{"compound": "otherwise clean InP(110)", "system": "reaction Ga(C2H5)2* → GaC2H5* + H* + C2H4(g) (β-hydride elimination; the group's β H atom goes to a surface In atom that is bonded to its site) at two bonded surface atoms (In-H and P-Ga(C2H5)2), 1.47 nm² cell", "method": "rev-vdW-DF2//r²SCAN+rVV10", "remark": "not checked against measurements", "reaction energy to the separated products [eV]": 1.75, "energy change of reaction up to the adsorbed products [eV]": 1.51, "ΔE_des of the gaseous product [eV]": 0.24}
{"compound": "monoclinic zirconium(IV) oxide", "space_group": "P2_1/c, no. 14", "system": "Ir substituting for Zr, N↑ − N↓ equivalent to 0 μB at q = -1 and 1 μB at q = -2", "method": "HISS", "remark": "a lower electronic state was found; one charge is never the lowest (negative U); the carrier changes its orbital on the way; one vibration describes it poorly; from an extrapolated curve; such barriers missed their lab check, and real ones can be far lower", "classical barrier for electron capture at charge state -1 (configuration-coordinate diagram) [eV]": 0.47, "Marcus barrier height for electron trapping at the defect with charge -1 [eV]": 0.26}